{"formula": "tetragonal ScHfTaO₆", "sg": "P4₂nm, no. 102", "xc": "DFT (r2SCAN)", "gap slope with pressure [meV/GPa]": 16.5, "calculated gap slope with log volume [eV]": -3.57, "calculated least direct gap slope with log volume [eV]": -2.37, "hydrostatic bulk modulus [GPa]": 216}
{"formula": "monoclinic Ca₂Au₃Si", "sg": "Cm, no. 8", "xc": "DFT (r2SCAN)", "electrons per atom (filled shells, Au 5d)": 9.7, "band centre from the Fermi level (filled shells, Au 5d) [eV]": -4.82, "electrons per atom (filled shells, Si 3p)": 3.6, "band centre from the Fermi level (filled shells, Si 3p) [eV]": -3.06}
{"formula": "hexagonal Hf₃Zr₃AlBi₂", "sg": "P6̄2m, no. 189", "xc": "DFT (r2SCAN)", "shear modulus [GPa]": 58.9, "Young's modulus [GPa]": 150, "Poisson ratio": 0.27, "density [g/cm³]": 10.2, "hydrostatic bulk modulus [GPa]": 107, "universal anisotropy index": 0.05}
{"formula": "Na2CoAuH6", "sg": "P-3m1", "xc": "DFT (r2SCAN)", "hole mass (in the ab plane) [m_e]": 2.0, "hole mass (along c) [m_e]": 0.75}
{"formula": "Co15O28", "sg": "P-1", "xc": "r2SCAN+U", "nearest neighbours (Co–O) [Å]": 1.83}
{"formula": "monoclinic EuNiGe", "sg": "P2₁/c, no. 14", "xc": "DFT (r2SCAN)", "electrons per atom (filled shells, Ge 4s)": 1.4, "band centre from the Fermi level (filled shells, Ge 4s) [eV]": -8.89, "electrons per atom (filled shells, Ge 4p)": 3.0, "band centre from the Fermi level (filled shells, Ge 4p) [eV]": -2.77}
{"formula": "monoclinic Cd₃Te₂Se", "sg": "Cc, no. 9", "xc": "r2SCAN+rVV10", "shear modulus [GPa]": 13.9, "Young's modulus [GPa]": 37.9, "Poisson ratio": 0.36, "density [g/cm³]": 5.74, "hydrostatic bulk modulus [GPa]": 46.1, "universal anisotropy index": 1.1}
{"formula": "tetragonal Pd₃ZnAl₂", "sg": "P4/mmm, no. 123", "xc": "DFT (r2SCAN)", "plasma frequency [eV]": 7.46, "rms Fermi velocity [×10⁵ m/s]": 9.71, "resistivity times mean free path [×10⁻¹⁶ Ω m²]": 8.83, "lowest plasma frequency [eV]": 7.36, "highest plasma frequency [eV]": 7.66, "resistivity times mean free path along best axis [×10⁻¹⁶ Ω m²]": 8.64}
{"formula": "orthorhombic Ag₃Br₂F", "sg": "Cmc2₁, no. 36", "xc": "DFT (r2SCAN)", "electrons per atom (filled shells, Ag 4d)": 9.9, "band centre from the valence band top (filled shells, Ag 4d) [eV]": -2.43, "electrons per atom (filled shells, Br 4p)": 5.5, "band centre from the valence band top (filled shells, Br 4p) [eV]": -3.09, "electrons per atom (filled shells, F 2p)": 5.7, "band centre from the valence band top (filled shells, F 2p) [eV]": -3.93}
{"formula": "Ag2Zn9Al", "sg": "P4/mmm", "xc": "DFT (r2SCAN)", "resistivity times mean free path along worst axis [×10⁻¹⁶ Ω m²]": 11.4}
{"formula": "tetragonal AcBiO₄", "sg": "I4₁/a, no. 88", "xc": "r2SCAN shifted to the HSE06 gap", "refractive index at 589 nm (across c)": 2.26, "refractive index at 589 nm (along c)": 2.23}
{"formula": "ZnSnF4", "sg": "C2/c", "xc": "r2SCAN shifted to the HSE06 gap", "refractive index at 589 nm (along b)": 1.65, "refractive index at 589 nm (at 7° from c)": 1.65, "refractive index at 589 nm (nearly perpendicular to the bc plane)": 1.69}
{"formula": "orthorhombic NaY(CN₂)₂", "sg": "Pbcn, no. 60", "xc": "r2SCAN shifted to the HSE06 gap", "onset of direct absorption at 1 per μm [eV]": 5.15, "calculated onset above band gap [eV]": 0.12, "onset of direct absorption at 10 per μm [eV]": 5.32, "direct absorption at 589 nm [per μm]": 0.00, "efficiency of an ideal solar cell 0.5 μm thick by direct absorption [%]": 0.0}
{"formula": "tetragonal YPd₂Sn₂", "sg": "I4/mmm, no. 139", "xc": "DFT (r2SCAN)", "wavelength (dip in reflectance) [nm]": 460, "reflectance (dip in reflectance) [%]": 37}
{"formula": "monoclinic AgO", "xc": "DFT (r2SCAN)", "field gradient Vzz (O) [×10²¹ V/m²]": -10.0, "field gradient's asymmetry (O)": 0.31, "quadrupole coupling size (O) [MHz]": 6.22, "highest NQR line (O) [MHz]": 1.83}
{"formula": "V7Si", "sg": "I4/mmm", "xc": "DFT (r2SCAN)", "volume [Å³/atom]": 13.1}
{"formula": "Ca8AsP3Br4", "sg": "R-3m", "xc": "r2SCAN+rVV10", "distance to the next valence band [eV]": 0.00}
{"formula": "orthorhombic Sr₃GaSb₃", "sg": "Cmce, no. 64", "case": "121Sb Mössbauer spectrum", "xc": "r2SCAN+rVV10", "mean isomer shift against InSb [mm/s]": 1.00}
{"formula": "Ba3CrNb2O9", "sg": "P-3m1", "xc": "r2SCAN+U", "log moment slope with log volume": 0.46, "hydrostatic bulk modulus [GPa]": 173}
{"formula": "monoclinic LaEuI₄", "sg": "C2/c, no. 15", "xc": "r2SCAN+rVV10", "largest spin moment within a sphere [μB]": 6.95}
{"formula": "PuZr2N4", "sg": "Cmcm", "xc": "DFT (r2SCAN)", "volume [Å³/atom]": 13.0}
{"formula": "YHf4Rh5", "sg": "P4/mmm", "xc": "DFT (r2SCAN)", "mean Bader charge (Y) [e]": 1.59, "mean Bader charge (Hf) [e]": 1.64, "mean Bader charge (Rh) [e]": -1.63}
{"formula": "AgN2Br", "sg": "Amm2", "xc": "r2SCAN+rVV10 shifted to the HSE06 gap", "refractive index at long wavelengths": 1.76, "electronic permittivity": 3.11, "refractive index at 589 nm": 1.82, "birefringence at long wavelengths": 0.299, "birefringence at 589 nm": 0.348, "Abbe number": 17}
{"formula": "triclinic RbCr₂F₁₂", "sg": "P1, no. 1", "xc": "r2SCAN+U+rVV10", "mean Bader basin volume (Rb) [Å³]": 23.5, "mean Bader basin volume (Cr) [Å³]": 5.5, "mean Bader basin volume (F) [Å³]": 13.7}
{"formula": "trigonal BaNbSbO₆", "sg": "P3̄1c, no. 163", "xc": "DFT (r2SCAN)", "field gradient Vzz (O) [×10²¹ V/m²]": 5.87, "field gradient's asymmetry (O)": 0.30, "quadrupole coupling size (O) [MHz]": 3.63, "highest NQR line (O) [MHz]": 1.07}
{"formula": "orthorhombic CaBi₂PuO₈", "sg": "Cmmm, no. 65", "xc": "DFT (r2SCAN)", "sizes of spin moments (with spin-orbit coupling, Pu) [μB]": 1.81}
{"formula": "monoclinic Ba₃TiMo₂O₉", "sg": "C2, no. 5", "xc": "r2SCAN+U", "electron density of states mass [m_e]": 8.0, "effective density of conduction states at 300 K [per cm³]": 5.7e+20, "distance to the next conduction band of its spin [eV]": 0.00, "hole mass [m_e]": 2.1, "hole density of states mass [m_e]": 5.4, "effective density of valence states at 300 K [per cm³]": 3.1e+20}
{"formula": "tetragonal RbYS₄", "sg": "P4/nbm, no. 125", "xc": "r2SCAN shifted to the HSE06 gap", "refractive index at long wavelengths": 2.30, "electronic permittivity": 5.27, "refractive index at 589 nm": 2.42, "birefringence at long wavelengths": 0.320, "birefringence at 589 nm": 0.377, "onset of direct absorption at 1 per μm [eV]": 3.21}
{"formula": "Ba2HfAs3", "sg": "Cmcm", "xc": "r2SCAN+rVV10", "colour CIELAB (L*)": 63, "colour CIELAB (a*)": 3, "colour CIELAB (b*)": -2, "colour CIELAB (C*)": 3}
{"formula": "monoclinic C₁₆H₁₈BrNO₄", "sg": "P2₁, no. 4", "xc": "r2SCAN+rVV10", "distance to the next valence band [eV]": 0.01}
{"formula": "triclinic C₁₆H₁₆ClNO₂S", "sg": "P1̄, no. 2", "xc": "hybrid DFT (HSE06)", "calculated least direct gap [eV]": 3.89, "calculated band gap with spin-orbit coupling [eV]": 3.86}
{"formula": "rhombohedral PdPt₂Cu", "sg": "R3̄m, no. 166", "xc": "DFT (r2SCAN)", "volume [Å³/atom]": 14.4}